{"compound": "ZrCu₂Cd", "space_group": "#225", "system": "lattice parameters set to ZrCu₂Ga values", "method": "PBEsol", "remark": "without LO-TO splitting", "top zone-centre optical mode [cm⁻¹]": 234}
{"compound": "Cr₃N", "space_group": "#182", "system": "under biaxial strain of -1.5% in the (0001) plane", "method": "r2SCAN", "remark": "without LO-TO splitting", "top zone-centre optical mode [cm⁻¹]": 701}
{"compound": "MgZnSSe", "space_group": "R3m", "method": "r2SCAN", "remark": "without LO-TO splitting", "top zone-centre optical mode [cm⁻¹]": 387}
{"compound": "stannite-type Cu₂CdSiTe₄", "method": "PET-OMAD-S (machine-learned potential)", "remark": "without LO-TO splitting", "top zone-centre optical mode [cm⁻¹]": 346}
{"compound": "ordered CaCuSb₀.₂₅As₀.₇₅", "space_group": "#107", "system": "at a pressure of 10 GPa", "method": "PBEsol", "remark": "without LO-TO splitting", "top zone-centre optical mode [cm⁻¹]": 278}
{"compound": "LiTlBr₂", "space_group": "#63", "method": "SevenNet-l3i5 (machine-learned potential)", "remark": "without LO-TO splitting", "top zone-centre optical mode [cm⁻¹]": 322}
{"compound": "ScMoV₄", "space_group": "#216", "system": "lattice parameters set to ScMoCr₄ values", "method": "HISS", "remark": "without LO-TO splitting", "top zone-centre optical mode [cm⁻¹]": 350}
{"compound": "Pt₂NiGa", "space_group": "#123", "system": "under +4.5% shear between [001] and [100]", "method": "PBEsol", "remark": "without LO-TO splitting", "top zone-centre optical mode [cm⁻¹]": 247}